Sn_i in amorphous ZrO2, total cell charge +4, mean over cells of the lowest-energy site; DFT (r2SCAN) (remark: a learned potential made the glass); Bader charge of Sn 2.56 e; total spin magnetic moment 0.0 Bohr magnetons
monoclinic HfO2 (P2_1/c), Lu_Hf–Sn_Hf pair, charge -1, atom: Sn with 7 O at 2.00 to 2.52 Å, part of the defect; DFT (r2SCAN); net Bader charge on Sn in the ground state 2.56 e
Sn_i in amorphous LaAlO3, total cell charge 0, mean over cells of the lowest-energy site; DFT (r2SCAN) (remark: a learned potential made the glass); Bader charge of Sn 0.24 e; total spin magnetic moment 0.0 Bohr magnetons
TiC (Fm-3m), interstitial Sn diffusion; DFT (r2SCAN); q_Bader(Sn) at the transition state 1.07 e; m_Sn at the TS 0 Bohr magnetons; defect relaxation volume in the saddle-point configuration 30.6 Å3; closest Sn-C contact in the saddle-point configuration 1.96 Å; closest Sn-Ti contact in the saddle-point configuration 2.23 Å